DFT results

Q: What does SOGGA give for Bi2AsSe (R-3m) (remark: doubtful: it includes the strain energy of another functional's geometry)?
A: The formation energy is -0.11 eV atom⁻¹.

Task: estimate the N12 result for intermetallic MnPd4 (I4/m) (remark: not the ground state; doubtful: it includes the strain energy of another functional's geometry).
Answer: formation energy -0.11 eV atom⁻¹